First-principles data

When the band of the rock of CH3 bonded to C (the 2nd highest in wavenumber of 5 such; 2 modes per cell) at the reacting site after the step SiH3(NiPr2) → SiH3* + NiPr2* on clean Ru(0001) surface (1.0 nm² cell) is calculated with r2SCAN+rVV10 (remark: the product may have lower forms), the proportion of the band due to the named motion is 74 %.